Crystal; Method; Remark; Log10 of the desorption rate constant in s⁻¹ (200 °C); Log10 of the desorption rate constant in s⁻¹ (300 °C); Log10 of the desorption rate constant in s⁻¹ (400 °C)
C2H6 adsorbate on D0₂₃-type ZrAl3(110), Al termination; detailed balance with unit sticking on rev-vdW-DF2; this method missed its lab check on binding energies; 11.8; 12.0; 12.1